Calculated properties

At the rev-vdW-DF2 level, an ordered monolayer of the thiol C7H8S (R-SH → RS* + H*, R = benzyl, H* on a surface anion) on bare monoclinic HfO2(001) (3.79 molecules per nm², 2 per cell) (remark: this kind of calculation missed its lab check) shows a z_max(molecules) − z_max(uncoated surface), excluding H atoms of 5.3 Å. According to rev-vdW-DF2, an ordered monolayer of the phosphonic acid C7H9O3P (R-PO(OH)2 → RPO3H* + ½ H2, R = benzyl) on bare RuAl(110) (3.19 molecules per nm², 2 per cell) (remark: this kind of calculation missed its lab check; r2SCAN+rVV10's magnetism here may be an artefact) has a z_max(molecules) − z_max(uncoated surface), excluding H atoms of 6.7 Å. According to rev-vdW-DF2, an ordered monolayer of the sulfonic acid C12H26O3S (R-SO3H → RSO3* + ½ H2, R = dodecyl) on bare (111)-oriented silver surface (3.47 molecules per nm², 1 per cell) (remark: this kind of calculation missed its lab check) has a z_max(molecules) − z_max(uncoated surface), excluding H atoms of 12.7 Å. At the rev-vdW-DF2 level, an ordered monolayer of the sulfonic acid C18H38O3S (R-SO3H → RSO3* + H*, R = octadecyl, H* on a surface anion) on bare tetragonal SrTiO3(001), TiO2-ended (3.3 molecules per nm², 1 per cell) (remark: this kind of calculation missed its lab check) shows a z_max(molecules) − z_max(uncoated surface), excluding H atoms of 16.1 Å.